First-principles data

scalar-relativistic MP2 gives an isolated pair of neutral Ne and Cu atoms (lowest electronic state found, relative to the separate atoms) (remark: not checked against measurements) an interaction energy ΔE_int at 0.45 Å of 774.0 eV, an interaction energy ΔE_int at 0.5 Å of 561.6 eV, an interaction energy ΔE_int at 0.6 Å of 316.2 eV, an interaction energy ΔE_int at 0.7 Å of 190.7 eV, an interaction energy ΔE_int at 0.8 Å of 119.0 eV and an interaction energy ΔE_int at 0.9 Å of 73.17 eV.